| crystal | space group | system | functional | remark | result |
|---|---|---|---|---|---|
| SiO₂-covered Si(001) (model #3) | - | added F atom (bonded to 1 Si at 1.58 Å; 5.4 Å into the amorphous SiO2 from the interface) at an O dangling bond (backed by one Si) with F in place of the O (charge 0; 5.4 Å into the amorphous SiO2 from the interface) in a stack | PBEsol ΔSCF on HSE06 geometries | atoms' shifts narrowly missed their lab check; one small model of the interface | F 1s peak position in binding energy (zero at the Si VBM, one-point experimental calibration) 686.81 eV |
| amorphous HfO₂ with 6.7 F/nm² | - | ligand transfer F* + Ga(NMe2)3 → NMe2* + GaF(NMe2)2, which hands NMe2 to a top Hf atom (originally bonded to 5 F and 1 O), lateral cell area of 1.19 nm² | ωB97M-V//r2SCAN+rVV10 | not checked against measurements; one patch of a glass that a learned potential made; the product has a lower form; the surface is metastable, as it has a lower form | reaction energy at infinite separation of both reactants and products 0.35 eV; desorption energy (E_des) of the gas-phase product 1.44 eV |
| SiO₂ (amorphous, surface OH: 4.1 nm⁻²) | - | band of the O-H stretch of hydrogen-bonded OH bonded to Si (the highest in wavenumber of 3 such; one mode per cell) at the reacting site before the step O-H* + O-Hf(C5H5)(NMe2)2* → (O)2Hf(C5H5)(NMe2)* + HNMe2 (earlier: HfCp(NMe2)3 binds at O-H and loses NMe2 as HNMe2), lateral cell size 1.5 nm² | PBEsol | not checked against measurements; one small patch, and a learned potential made the glass; rough, from few k-points | in-plane infrared intensity Ix + Iy per cell 970 km/mol |
| a-InGaZnO₄ at a low density of 5.24 g/cm³ | - | O atom (bonded to 1 In and 2 Ga; 3.53 Å from the defect) at an O vacancy holding one H (charge -1; as H on metal; the missing O was bonded to 2 Ga and 1 Zn; nearest metals Zn at 1.5 Å, Ga at 1.7 Å, Ga at 2.1 Å, In at 3.3 Å and In at 3.8 Å) | LAK on r2SCAN geometries | such values missed their lab check; a learned potential made the glass; metals trap two of the electrons, and in HSE06 such forms are almost never as stable as charge +1 | ¹⁷O quadrupolar coupling constant C_Q 5.49 MHz |
| Al₃Ti | I4/mmm | bound O–vacancy pair, with the vacancy on the Al site,, lowest-energy Al site, O coordinated by 2 Al and 2 Ti | r2SCAN | - | minimum O-Al distance 1.94 angstrom; minimum O-Ti distance 1.98 angstrom; distance from O to the nearest occupied ideal Al lattice site 1.86 angstrom; O displacement from the center of the nearest Al vacancy 2.0 angstrom |
| sinoite (N₂OSi₂) | - | Hᵢ defect, spin state with total moment 1 μB for defect charge 0 and 0 μB for defect charge -1 | r2SCAN | one charge is never the lowest (negative U); such energies were too low in their lab check | vertical photoluminescence energy for electron capture at charge 0 0.62 eV; vertical optical ionization energy, electron to the conduction band, initial charge state -1 5.10 eV; vertical optical emission energy, defect to valence band, charge -1 before capture 0.53 eV; vertical photoionisation energy for hole release from charge state 0 5.01 eV |
| pristine Ru(0001) | - | full inhibitor layer of CF3COOH (bound by CF3COOH → C2O2F3* + ½ H2), 1.57 nm² surface unit cell, packing density 6.3 molecules/nm² | RPBE//r2SCAN+rVV10 | r2SCAN+rVV10 missed its lab check on layers' densities and losses | mean per-molecule reaction energy (ΔE) 0.06 eV; reaction energy of putting back the most weakly held molecule 2.24 eV |
| LaAlO₃ glass | - | reaction La-O + NH3 → La-NH2 + H-O of one molecule with one La-O bond, for one 2.28 Å La–O bond chosen for its low-energy transition state, attacked La coordinated by 6 O, leaving O by 3 La, La–O–La angles 103° and 114° to that bond | transition-state theory on r2SCAN+rVV10 | not checked against measurements; a learned potential made the glass; other bonds change too; the attacked bond doesn't fully break; no tunnelling or back reaction | decadic logarithm of the kinetic prefactor in s⁻¹ with the zero-point vibrational term at 25 °C 15.2; decadic logarithm of the kinetic prefactor in s⁻¹ with the zero-point vibrational term at 400 °C 14.0; decadic logarithm of the kinetic prefactor in s⁻¹ with the zero-point vibrational term at 900 °C 13.6 |
| GaN | - | nearest-neighbor Fe(Ga)–V(Ga) pair, charge -2, spin 3, about C1 symmetry, nucleus: Ga with 4 N at 1.90 to 1.96 Å, 3.17 Å from the atom with the most spin | HSE06 | the isotropic part lacks core polarization | smallest-magnitude principal value of the ⁶⁹Ga hyperfine tensor -7.59 MHz; intermediate-magnitude principal value of the ⁶⁹Ga hyperfine tensor -10.4 MHz; principal value of A(⁶⁹Ga) with the greatest magnitude -11.4 MHz |
| amorphous In-Ga-Zn oxide (In:Ga:Zn = 5:1:3) | - | In atom (neighbours O at 2.09, 2.13, 2.15, 2.24 and 2.25 Å; nearest metal Zn at 3.22 Å; 2.18 Å from the defect) at an O vacancy (charge +1; the missing O was bonded to 2 In and 2 Zn; nearest metals Zn at 1.7 Å, In at 2.1 Å, In at 2.2 Å, Zn at 2.9 Å and Zn at 3.4 Å) | r2SCAN | a learned potential made the glass; the structure isn't a minimum in HSE06; it may ionize in a larger cell; this form is never the stable one in HSE06 | s contribution to the local spin moment in the PAW sphere 0.007 electrons; np↑ − np↓ within the atomic PAW sphere 0.009 electrons; d spin density integrated over the atom's PAW sphere 0.008 electrons |
| Cu2O(100) with 5.6 bridging OH per nm² (a model of copper's native oxide) | - | reaction O-H* + HfCl4 → O-HfCl3* + HCl at a full inhibitor layer of 3-hexyne (bound by hexyne + H* → C6H11*; 2.8 per nm²), 1.43 nm² cell, gas at 10 Pa | transition-state theory on r2SCAN+rVV10 | not checked against measurements; a higher saddle may lie on the way; an unconfirmed saddle; the rate leaves out the wait in a deeper state, so may be far too fast; with estimated vibrations | log10 of the net turnover frequency in s⁻¹ at 250 °C, neglecting competing reactions 4.1 |
| the reaction C6H6* → cyclo[CCHCHCHCHCH]* + H* on Ni(111) | - | - | harmonic transition-state theory on r2SCAN+rVV10//rev-vdW-DF2 | the same calculation in rev-vdW-DF2 missed its lab check on barriers | log10 of the forward rate constant in s⁻¹ at 200 °C 2.6; log10 of the forward rate constant in s⁻¹ at 300 °C 4.6; log10 of the forward rate constant in s⁻¹ at 400 °C 6.0; log10 of the site-normalized backward rate constant in s⁻¹ at unit coverages, 300 °C 9.6; log10 of the reactive sticking coefficient at 300 °C 0.0 |
| gaseous Fe(C6H6)⁻ | - | quartet, anion of: (benzene)iron | B2GP-PLYP-D3(BJ)//ωB97X-D3(BJ) | the doublet is spin-contaminated, so the true gap may differ much; a ground state's spin is unsure | electronic energy difference E(doublet) − E(quartet) 0.22 eV |
| gaseous tris(dimethylamido)indium (In(NMe2)3) | - | N atom (bonded to 2 C and In; one of 3 alike), molecule in vacuo | r2SCAN+rVV10 | - | bond length d(N-C) 1.45 angstrom; bond length d(N-In) 2.04 angstrom |
| hydrogen-covered InP(001)-(2×2) surface | - | reaction GaCl(g) → GaCl* (adsorption of a growth species), one H on each dimer, 1.39 nm² cell | r2SCAN+rVV10 | its k-points omit Γ, so the gap may be too wide | highest occupied level of the slab (before adsorption, relative to vacuum) -5.05 eV; lowest unoccupied level of the slab (before adsorption, relative to vacuum) -3.59 eV; highest occupied level of the slab (with the molecule adsorbed, relative to vacuum) -5.09 eV; lowest unoccupied level of the slab (with the molecule adsorbed, relative to vacuum) -3.56 eV |
| a shorted capacitor of polar (Pca21) Hf0.5Zr0.5O2 (001) between Mo(110) electrodes | - | 8 cation planes thick, ordered alloy, bcc Mo strained to fit the film, abrupt single-domain model, polarization counted from cubic fluorite, with W in place of all the outermost cations and 1 O added for each outermost cation at its top interface | TASK on r2SCAN+rVV10 geometries | not checked against measurements | difference in average electron barrier height of the two interfaces (polarization up minus down) -0.33 eV |
| rutile GeO₂ | P4₂/mnm | Cl(O) defect, defects of charge +1 at 1×10²⁰ cm⁻³, no scattering by free electrons or holes, mean over crystal directions | r2SCAN + T-matrix and Boltzmann transport | this method missed its lab check on dopants that give free carriers; the defect's scattering is probably a little low; rough, as an atom is too loosely held to be harmonic | relative reduction in κph (300 K) 20 %; defect contribution to the thermal resistivity at 300 K 4.7 m K/kW |
| dissociation of adsorbed SiBr₂I into SiBrI* and Br* on Si-terminated C54 TiSi₂(111) | - | - | harmonic transition-state theory on RPBE//rev-vdW-DF2 | - | log10 of the forward rate constant in s⁻¹ at 200 °C 11.3; log10 of the forward rate constant in s⁻¹ at 300 °C 11.5; log10 of the forward rate constant in s⁻¹ at 400 °C 11.7; log10 of the site-normalized backward rate constant in s⁻¹ at unit coverages, 300 °C 10.7 |
| α-As2Te3 | C2/m | B on Te's site, on the 4i site with 3 As neighbours at a mean 2.80 Å | r2SCAN+rVV10 | this charge state isn't settled | r_min(B–As), charge state q = +3 2.03 angstrom; B displacement from the ideal lattice site, charge state +3 2.63 angstrom; r_min(B–As), charge state q = +1 2.03 angstrom; B displacement from the ideal lattice site, charge state +1 2.49 angstrom |
| host O atom near the interface of a-HfO₂ on a-InGaZn₄O₇ | - | 2.7 Å into the amorphous InGaZn4O7 from interface 1, total charge +1, reaction: O-H → H on another O, sought towards the channel's middle | r2SCAN | one path at one site in one model; only H's modes are counted, with one too many at the saddle; not checked against measurements | zero-point vibrational energy (ZPVE) correction to the forward barrier height, with H -0.104 eV; zero-point vibrational energy (ZPVE) correction to the forward barrier height, deuterium case -0.074 eV; change in reverse barrier height due to zero-point energy, H case -0.108 eV; zero-point contribution to the barrier of the back reaction with deuterium -0.077 eV; reaction ZPE change, products minus reactants, with ¹H 0.004 eV; reaction ZPE change, products minus reactants, with D 0.003 eV |
| interstitial C near the SiO₂/4H-SiC interfaces on both polar faces | - | 0.7 Å into the 4H-SiC from interface 2, the C face, (000-1), of 4H-SiC against SiO2, bonded to 1 C + 3 Si at charge +2, bonded to 1 C + 1 H + 2 Si at charge -2 | TASK | one site in one model; the defect moves or rebonds away from this site; its depth differs with its charge; the same calculation in HSE06 missed its lab check | U_eff (q = 0) 1.36 eV; U_eff (q = -1) 1.19 eV |
| bare WC(0001), ending in W | - | reaction Ru(EtCp)2 → C14H17Ru* + H* (by C-H scission; Ru(EtCp)2 = bis(ethylcyclopentadienyl)ruthenium) at a full inhibitor layer of aniline (bound by aniline → C6H6N* + ½ H2; 3.4 per nm²), 0.88 nm² cell, gas at 10 Pa | transition-state theory on optB88-vdW//r2SCAN+rVV10 | not checked against measurements; an unconfirmed saddle; other bonds change too; with estimated vibrations | log10 of the backward rate constant (s⁻¹) at 250 °C 7.5; base-10 logarithm of the reactive sticking coefficient, 250 °C -7.7 |
| Si(100)-(2×1) passivated with one H per dimer atom (two per dimer) | - | etch step (*Si)2(*SiH)SiH + HF(g) + NH3(g) → (*Si)2(*SiH)SiF + H2(g) + NH3(g) (HF replacing H, with NH3 as the proton's relay), lateral cell area of 1.18 nm² | rev-vdW-DF2//r2SCAN+rVV10 | r2SCAN+rVV10 missed its lab check on barriers; a barrierless path may exist; a higher saddle may lie on the way; the saddle covers only a later part of the step | forward activation barrier starting from the adsorbed reactant 0.52 eV; energy of the TS referenced to the separated reactants -0.35 eV |
| amorphous Ga-Zn mixed oxide with a molar Ga-to-Zn ratio of 1:5 | - | Zn atom (neighbours O at 1.98, 2.00 and 2.06 Å; H at 1.67 Å; nearest metal Zn at 2.88 Å; 1.67 Å from the defect) at an O vacancy holding one H (charge -1; as H on metal; the missing O was bonded to 1 Ga and 2 Zn; nearest metals Zn at 1.8 Å, Zn at 2.1 Å, Zn at 2.7 Å, Zn at 2.7 Å and Ga at 2.9 Å) | LAK ΔSCF on r2SCAN geometries | not checked against measurements; a learned potential made the glass; metals trap two of the electrons, and in HSE06 such forms are almost never as stable as charge +1; without the cell's charged background, about 0.2 eV higher per unit of positive charge | Zn 2p binding energy relative to the average for zinc in the defect-free film -0.07 eV |
| cubic zinc-blende Al₀.₆₇Sc₀.₃₃N with 33.3% of the cations substituted by Ga | - | σ = 0, single SQS configuration, Sc₁₆Al₁₆Ga₁₆N₄₈ | HSE06 on r2SCAN+rVV10 geometries | not checked against measurements | relative energy with respect to the wurtzite phase 81.7 meV per formula unit |
| wurtzite AlN with In on 12.5% of the cation sites and Y on 12.5% of the cation sites | - | stress-free, one quasi-random Al36In6Y6N48 cell, single domain | PBEsol | not checked against measurements | elastic stiffness coefficient c11 (Voigt notation) 293 GPa; elastic stiffness coefficient c12 (Voigt notation) 129 GPa; elastic stiffness coefficient c13 (Voigt notation) 113 GPa; elastic stiffness coefficient c33 (Voigt notation) 271 GPa; elastic stiffness coefficient c44 (Voigt notation) 83 GPa |
| antipolar orthorhombic (Pbca) Hf0.5Zr0.5O2 with Ga on 6.25% of the cation sites and compensating vacancies on 1.56% of the O sites | - | clamped to the polar phase's (111) plane at +3% biaxial strain, in its own lowest orientation, one quasi-random Hf15Zr15Ga2O63 cell | r2SCAN+rVV10 | not checked against measurements | excess energy over the monoclinic thin film 40.3 meV per formula unit |
| pristine Mo(110) | - | reaction Mo(MeCp)(CO)2(NO) → O* + C8H7MoNO2* (Mo(MeCp)(CO)2(NO) = dicarbonyl(methylcyclopentadienyl)(nitrosyl)molybdenum) at a full inhibitor layer of butanethiol (bound by BuSH → C4H9S* + ½ H2; 5.9 per nm²), less one molecule per cell,, 1.54 nm² supercell, gas pressure 10 Pa | transition-state theory on optB88-vdW//r2SCAN+rVV10 | not checked against measurements; from a constrained structure, not a true saddle; the inhibitors move aside, over an unknown barrier; the rate leaves out the wait in a deeper state, so may be far too fast; the top may be a constrained point on the way into the layer; with estimated vibrations | log10 of the net turnover frequency in s⁻¹ at 150 °C, neglecting competing reactions -9.9; log10 of the net turnover frequency in s⁻¹ at 250 °C, neglecting competing reactions -8.4; log10 of the net turnover frequency in s⁻¹ at 350 °C, neglecting competing reactions -7.3 |
| 4H-CSi | P6₃mc | nearest-neighbor Mg(Si)–N(C) pair, 4H polytype, charge -1, Cs symmetry, local vibrational mode: the 2nd highest of 2, in a phonon gap | r2SCAN | its lab check passed, but had no case like this | mode frequency (harmonic) 710 cm-1; ν̃_harm (¹⁴N → ¹⁵N at the defect's N) 702 cm-1 |
| decomposition Ir(CH₂CHCH₂)* → Ir(CH₂CHCH)* + H* over Si-terminated IrSi(011), indexed with b < a < c | - | - | optB88-vdW//rev-vdW-DF2 | the same calculation in rev-vdW-DF2 missed its lab check; the barrier may be too low, as DFT didn't follow the whole path | intrinsic activation energy of the surface step, from the adsorbed reactant 1.56 eV |
| gaseous TeI⁺ | - | triplet, cation of: tellurium monoiodide | r2SCAN-D4//ωB97X-D3(BJ) | the singlet is spin-contaminated, so the true gap is probably about twice this | triplet-to-singlet electronic energy change 0.25 eV |
| zinc-blende AlP | F-43m | Y on Al's site, neutral | HSE06 (partly with r2SCAN force constants) + T-matrix and Boltzmann transport | the same calculation in r2SCAN missed its lab check; from a small supercell, whose images affect the defect strongly | lattice thermal conductivity at 300 K for a defect concentration of 1 × 10¹⁷ cm⁻³ 104 W/m-K; phononic thermal conductivity at 300 K with 1 × 10¹⁸ defects per cubic centimeter 98.9 W/m-K; lattice thermal conductivity (LTC) with 1 × 10^19 defects/cm^3 at T = 300 K 80.1 W/m-K; kph (300 K, defect conc. 1e20 cm⁻³) 43.3 W/m-K; lattice thermal conductivity κL (300 K, 1e21 defects/cm³) 14.9 W/m-K |